[DFT (LDA)] 2H-VS₂ (P6₃/mmc), two-dimensional (2D) nanosheet, 2 layers: electronic density of states near the Fermi level (within about 0.2 eV) = 0.919 states/eV per atom, highest spin moment of any atom = 0.000 μB
[DFT-PBE] Al₂Cu, (110)-oriented film, about 8 Å thick, with Ru for the outermost Al (remark: doubtful): electronic density of states near the Fermi level (within about 0.2 eV) = 0.954 states/eV per atom
[DFT-PBEsol] (001) orthorhombic IrSi surface, 6.3 Å film: electronic density of states near the Fermi level (within about 0.2 eV) = 0.481 states/eV per atom
[DFT-PBE] (110) Ta₂ReRu surface (Fm-3m), 4.5 Å film: electronic density of states near the Fermi level (within about 0.2 eV) = 0.732 states/eV per atom
[DFT-r2SCAN] (001) TaNb₂Al₉ surface (Immm), 11.5 Å film: electronic density of states near the Fermi level (within about 0.2 eV) = 0.391 states/eV per atom
[DFT-PBEsol] AuBi2 (Fm-3m), (111) surface, 12.3 Å film: electronic density of states near the Fermi level (within about 0.2 eV) = 0.593 states/eV per atom
[DFT-r2SCAN] (110) B2 YIr surface, 14.3 Å film (remark: doubtful): electronic density of states near the Fermi level (within about 0.2 eV) = 0.560 states/eV per atom
[DFT-PBEsol] NaPb (P4/mmm), (110) surface, 11.9 Å film: electronic density of states near the Fermi level (within about 0.2 eV) = 0.422 states/eV per atom